Simulation summary

| crystal | space group | functional | result |
|---|---|---|---|
| La2ThBe3Si3 | P63/mcm | PBEsol, quasi-harmonic to first order | mean linear thermal expansion at 300 K by PBEsol 7.4 10⁻⁶/K; mean linear thermal expansion from 300 to 1000 K by PBEsol 8.3 10⁻⁶/K; mean Grüneisen parameter at 300 K by PBEsol 1.11; thermal pressure coefficient at 300 K by PBEsol 2.06 MPa/K |
| Ba₂Zn₂As₂O | P-4m2, tetragonal | r²SCAN with independent particles and r²SCAN's gap, at long wavelengths | long-wave birefringence by independent particles 0.291; long-wave refractive index by independent particles 3.09 |